DFT results

PbYb2S4 (Pnma), (001) surface, ending in Pb over S, S and 2 Yb by r2SCAN+rVV10 → E_vac − E_F 3.39 eV